Calculated properties

Formula; Symmetry; Theory; Remark; Result
AlGaSeS2; No. 8; DFT-PBE; doubtful; mh* (harmonic average over directions) 0.890 mₑ
ScBiGa2O6 (scandium bismuth gallium oxide); No. 146; DFT-PBEsol; -; "mh* (harmonic average over directions) 1.935 mₑ; Voigt–Reuss–Hill shear modulus 65.51 GPa; Young's modulus (Voigt–Reuss–Hill average) 172.1 GPa; elastic tensor component C11 286.8 GPa; elastic tensor component C12 148.5 GPa; elastic tensor component C13 87.24 GPa"